With HSE06, we obtain for ordered Si0.5Ge2.5N4 [#6] a calculated electronic band gap of 4.0 eV.